Simulation summary

* Li2Ca2Si5O13 (P-1, no. 2): r2SCAN mean Bader basin volume (Li) 3.3 Å³, mean Bader basin volume (Ca) 12.2 Å³, mean Bader basin volume (Si) 2.8 Å³, mean Bader basin volume (O) 17.2 Å³
* AgCoSe2 (R3m, no. 160): r2SCAN mean Bader basin volume (Ag) 22.0 Å³, mean Bader basin volume (Co) 10.2 Å³, mean Bader basin volume (Se) 21.8 Å³
* Mg2MnTaN4 (P2/m, no. 10): r2SCAN mean Bader basin volume (Mg) 4.7 Å³, mean Bader basin volume (Mn) 8.1 Å³, mean Bader basin volume (Ta) 9.5 Å³, mean Bader basin volume (N) 13.6 Å³
* Na2In2As3 (C2/m, no. 12): r²SCAN+rVV10 mean Bader basin volume (Na) 9.8 Å³, mean Bader basin volume (In) 23.2 Å³, mean Bader basin volume (As) 35.3 Å³
* CoPd2F9 (C2, no. 5): r²SCAN+U mean Bader basin volume (Co) 9.7 Å³, mean Bader basin volume (Pd) 11.2 Å³, mean Bader basin volume (F) 13.1 Å³
* Na3GaCr2S6 (C2/m): r2SCAN mean Bader basin volume (Na) 8.9 Å³, mean Bader basin volume (Ga) 10.4 Å³, mean Bader basin volume (Cr) 9.8 Å³, mean Bader basin volume (S) 26.6 Å³
* Ba2SrB6O12 (R-3c, no. 167): r2SCAN mean Bader basin volume (Ba) 25.3 Å³, mean Bader basin volume (Sr) 17.4 Å³, mean Bader basin volume (B) 1.6 Å³, mean Bader basin volume (O) 16.7 Å³
* RbTlPbF6 (P312, no. 149): r2SCAN mean Bader basin volume (Rb) 28.3 Å³, mean Bader basin volume (Tl) 15.6 Å³, mean Bader basin volume (Pb) 23.4 Å³, mean Bader basin volume (F) 18.6 Å³
* Sr12Zn6In (Im-3, no. 204): r2SCAN mean Bader basin volume (Sr) 27.7 Å³, mean Bader basin volume (Zn) 45.1 Å³, mean Bader basin volume (In) 79.6 Å³
* SrPd2Si (Pmmn, no. 59): r2SCAN mean Bader basin volume (Sr) 20.1 Å³, mean Bader basin volume (Pd) 23.1 Å³, mean Bader basin volume (Si) 18.7 Å³
* Ru2Rh3 (C2/m, no. 12): r2SCAN mean Bader basin volume (Ru) 13.5 Å³, mean Bader basin volume (Rh) 13.7 Å³
* Li2Co(PO4)F (Pnma): r²SCAN+U mean Bader basin volume (Li) 3.2 Å³, mean Bader basin volume (Co) 9.2 Å³, mean Bader basin volume (P) 2.7 Å³, mean Bader basin volume (O) 14.6 Å³, mean Bader basin volume (F) 13.3 Å³